CsCl-type ruthenium monosilicide was studied in r2SCAN+DMFT at 600 K with a fixed double counting, where its relative DMFT spectral weight of the magnetic ions at the poorer gap edge (taken as 0 for no gap or a gap set by a wide band) equals 0.00 %.
Within r2SCAN+DMFT at 600 K, Ba5Tc6O18 [P-6m2] (double counting: following, bands: r2scan, kelvin: 600) is found to have a relative DMFT spectral weight of the magnetic ions at the poorer gap edge (taken as 0 for no gap or a gap set by a wide band) of 0.00 %.
TaMnFe3Ge [P63mc] (double counting: fixed, kelvin: 600) was studied in r2SCAN+DMFT at 600 K with a fixed double counting, where its relative DMFT spectral weight of the magnetic ions at the poorer gap edge (taken as 0 for no gap or a gap set by a wide band) equals 0.00 %.
Within r2SCAN+DMFT at 600 K with a fixed double counting, Zr3Pd4As4 [Pm] is found to have a relative DMFT spectral weight of the magnetic ions at the poorer gap edge (taken as 0 for no gap or a gap set by a wide band) of 0.00 %.